{"compound": "ScNiSn(10-10)", "space_group": "P-62m", "system": "slab thickness = 12.3 Å", "method": "PBEsol", "surface formation energy [J m-2]": 1.6}
{"compound": "CaMnF6(010)", "space_group": "C2/m", "system": "slab thickness = 8.6 Å", "method": "LDA", "remark": "doubtful: it includes the strain energy of another functional's geometry", "surface formation energy [J m-2]": 0.7}
{"compound": "AgInHfS3", "space_group": "Cmcm", "system": "(110) surface, 10.5 Å film", "method": "MS0", "remark": "doubtful: it includes the strain energy of another functional's geometry", "surface formation energy [J m-2]": 0.5}
{"compound": "PtNi2(100)", "space_group": "C2/m", "system": "slab thickness = 7.7 Å", "method": "r2SCAN", "surface formation energy [J m-2]": 2.2}